{"formula": "Ta₄GaC₃", "sg": "P6₃/mmc", "case": "(101̄1) surface plane, terminated by Ta over C (out of TaC), Ga (out of TaGa), Ta (out of TaGa), Ta, Ta, C, C, TaC, TaGa, C, Ta (out of TaGa) and Ta", "xc": "r2SCAN", "work function [eV]": 3.70}